compound & case & functional & interatomic separation r(P-Si) for the 3 Si atoms closest to P [Å] & stretching force constant between phosphorus and each of its 3 nearest silicon atoms [eV/Å²] & distance between P and its 4th closest Si neighbour [Å] & k$_{stretch}$(P–Si) for the 4th nearest Si [eV/Å²] \\
\hline
4H-silicon carbide & P dopant on a C site, 4H polytype, quasi-cubic (k) C site, charge +1 & HSE & 2.13 & 15.6 & 2.14 & 14.4 \\